Simulation summary

- (11-20)-oriented HfZrRu2Sb2 surface in R3m, 4.4 Å film: PBEsol mean NN distance 2.483 angstrom, film thickness (nucleus to nucleus) 2.518 angstrom, shortest interatomic distance 2.371 angstrom
- IrCoSi2 in Pmc21, (010) surface, 12.4 Å film: PBE mean NN distance 2.294 angstrom, film thickness (nucleus to nucleus) 11.33 angstrom, shortest interatomic distance 2.261 angstrom
- WMoSe4 in Pmma, atomically thin sheet, 3 layers: PBE+D3(BJ) mean NN distance 2.530 angstrom, thickness t measured between outermost atomic centres 16.15 angstrom, mean layer spacing 6.393 angstrom
- Ag3Zn in Pm-3m, (111) surface, 9.2 Å film: PBEsol mean NN distance 2.804 angstrom, film thickness (nucleus to nucleus) 6.925 angstrom, shortest interatomic distance 2.795 angstrom
- (010)-oriented CdAl2SnSb4 surface in Cm, 9.0 Å film: PBEsol mean NN distance 2.696 angstrom, film thickness (nucleus to nucleus) 7.819 angstrom, shortest interatomic distance 2.638 angstrom
- (11-20)-oriented SrBiSbO6 surface in P312, 8.2 Å film: PBEsol mean NN distance 2.031 angstrom, film thickness (nucleus to nucleus) 7.527 angstrom, shortest interatomic distance 1.857 angstrom
- WMo in Cmmm, (100) surface, 11.1 Å film: PBE mean NN distance 2.684 angstrom, film thickness (nucleus to nucleus) 9.219 angstrom, shortest interatomic distance 2.636 angstrom
- chalcopyrite CuInSe2 in I-42d, (110) surface, 4.1 Å film: PBEsol mean NN distance 2.420 angstrom, film thickness (nucleus to nucleus) 2.704 angstrom, shortest interatomic distance 2.315 angstrom
- (11-20)-oriented TiNiSi4 surface in R-3m, 5.5 Å film: PBEsol mean NN distance 2.328 angstrom, film thickness (nucleus to nucleus) 3.772 angstrom, shortest interatomic distance 2.259 angstrom
- (100)-oriented Zr2Co2In surface in P4/mbm, 3.5 Å film: PBEsol mean NN distance 2.424 angstrom, film thickness (nucleus to nucleus) 2.382 angstrom, shortest interatomic distance 2.402 angstrom
- CoNiSi4 in Pmmn, (100) surface, 5.6 Å film: PBEsol mean NN distance 2.293 angstrom, film thickness (nucleus to nucleus) 3.857 angstrom, shortest interatomic distance 2.277 angstrom
- (11-20)-oriented InAlBAs3 surface in P3m1, 3.9 Å film: PBE mean NN distance 2.261 angstrom, film thickness (nucleus to nucleus) 3.003 angstrom, shortest interatomic distance 2.002 angstrom
- Ga2TeSe in P3m1, sheet, 1 layer: PBE+D3(BJ) mean NN distance 2.514 angstrom, thickness t measured between outermost atomic centres 4.908 angstrom, cell length a 3.930 angstrom
- (001)-oriented FeB-type TiSi surface, 12.4 Å film: PBEsol mean NN distance 2.451 angstrom, film thickness (nucleus to nucleus) 11.59 angstrom, shortest interatomic distance 2.370 angstrom
- (11-20)-oriented Nb2CN surface in R-3m, 6.3 Å film: PBE mean NN distance 2.097 angstrom, film thickness (nucleus to nucleus) 4.767 angstrom, shortest interatomic distance 2.051 angstrom
- (110)-oriented beta-HgS surface, 8.3 Å film: PBEsol mean NN distance 2.486 angstrom, film thickness (nucleus to nucleus) 6.625 angstrom, shortest interatomic distance 2.483 angstrom
- Al2O3, (0001)-cut slab, about 9 Å thick, with Sc for the outermost Al: PBEsol mean NN distance 1.847 angstrom, thickness t measured between outermost atomic centres 7.778 angstrom, distance from a substituted site to the nearest host atom in the film 1.884 angstrom
- PbSe, (001)-cut slab, about 9 Å thick, with Ba for the outermost Pb: PBEsol mean NN distance 3.085 angstrom, thickness t measured between outermost atomic centres 6.291 angstrom, distance from a substituted site to the nearest host atom in the film 3.085 angstrom
- (11-20)-oriented BeSnAs2 surface in R3m, 7.9 Å film: LDA mean NN distance 2.311 angstrom, film thickness (nucleus to nucleus) 6.556 angstrom, shortest interatomic distance 2.176 angstrom
- (100)-oriented TiSiO4 surface in Cmmm, 6.3 Å film: PBE mean NN distance 1.764 angstrom, film thickness (nucleus to nucleus) 5.940 angstrom, shortest interatomic distance 1.658 angstrom
- Sn5SSe4 in R-3m, (11-20) surface, 4.2 Å film: PBEsol mean NN distance 2.706 angstrom, film thickness (nucleus to nucleus) 2.140 angstrom, shortest interatomic distance 2.626 angstrom
- BiSbTe3 in Cm, atomically thin sheet, 1 layer: PBE+D3(BJ) mean NN distance 2.882 angstrom, thickness t measured between outermost atomic centres 3.926 angstrom, cell length a 4.313 angstrom, length of lattice vector b 23.98 angstrom
- (001)-oriented CoAl6 surface in Immm, 9.8 Å film: PBE mean NN distance 2.634 angstrom, film thickness (nucleus to nucleus) 8.218 angstrom, shortest interatomic distance 2.490 angstrom
- (10-10)-oriented ZrTaC2 surface in R-3m, 3.7 Å film: PBEsol mean NN distance 2.123 angstrom, film thickness (nucleus to nucleus) 2.422 angstrom, shortest interatomic distance 2.056 angstrom